Simulation summary

When IrSbS in Pca2_1, orthorhombic is calculated with r2SCAN+rVV10, the calculated Eg^dir is 1.803 eV.

When hydrogen replacing oxygen (H_O) (2-fold site) in MgV2O6 (magnesium metavanadate) in C2/m, monoclinic (site fraction 1/36) is calculated with DFT-PBEsol, the total spin magnetic moment of the cell is 1 μB and the highest spin magnetic moment among all atomic sites is 0.610 μB.

When ZrTiGe4O12 in C2 is calculated with DFT-HSE06, the lattice parameter a is 10.13 Å, the unit cell dimension b is 9.099 Å and the lattice constant c is 5.624 Å.

We ran DFT-r2SCAN on In7CdP4As3Sb in P1, triclinic (closely spaced impurity pair) (remark: doubtful: the cells may differ in a second way, such as a distortion that only some of them made, so their differences needn't come from the stated change) and found that its E(pair) − E(isolated defects) is 0.354 eV.

We ran DFT-r2SCAN on Ge substituting for Si (next to 2 Pd, 2 Si and 4 Ti) in ZrTi2PdSi4 in Pm (12.5% Ge) and found that its electronic density of states near the Fermi level (within about 0.4 eV) is 0.462 states/eV per atom.

We ran MACE-MPA-0 (machine-learned potential) on PdMnSrAs2 in I-4m2, tetragonal (remark: doubtful: it relaxed to a cell whose proportions differ from the given one's by over 8%; without LO-TO splitting) and found that its highest phonon wavenumber at q = 0 (without LO–TO splitting) is 172 1/cm.

We ran DFT-r2SCAN on Zn4RuY in F-43m, cubic and found that its electronic density of states near the Fermi level (within about 0.4 eV) is 0.522 states/eV per atom.

We ran DFT-PBEsol on chlorine replacing oxygen (Cl_O) (site 2 of 2) in Sn2TiO6 in P4_2/mnm, tetragonal (site fraction 1/24) and found that its substitutional energy is 3.4 eV.

When the (100) surface of HfRu2Si2 in I4/mmm (8.1 Å film) is calculated with r2SCAN+SOC, the electronic density of states near the Fermi level (within about 0.2 eV) is 0.506 states/eV per atom.

When Zr substituting for Hf in HfMn4In in F-43m (1 in 4) is calculated with DFT-r2SCAN, the substitutional energy is -0.3 eV.

When the (100) surface of Hf2NiZnN in P4/nmm (13.6 Å film) is calculated with DFT-PBEsol, the specific surface energy is 1.8 J/m2.

When MnCaF6 in P312, trigonal is calculated with PBEsol+SOC, the calculated largest gap near EF is 2.329 eV and the calculated E_gap (HOMO-LUMO) is 2.329 eV.

When In4Au3Ag5Mg2Ca2 in Cm, monoclinic is calculated with PET-OMat-S (machine-learned potential) (remark: doubtful), the ΔH_mix relative to CaMgAu4In2 (R-3m) and CaMgAg4In2 (R-3m) is -2.821 meV per atom.

We ran DFT-r2SCAN on Sn5SrTe6 in C2/m, monoclinic and found that its calculated Eg is 0.6 eV.

When SnMn2MgO6 in R3, rhombohedral is calculated with TASK, the highest spin magnetic moment among all atomic sites is 4.366 μB.

When Cr2MoCo5 in Cmmm is calculated with DFT-r2SCAN, the bulk modulus is 282 GPa.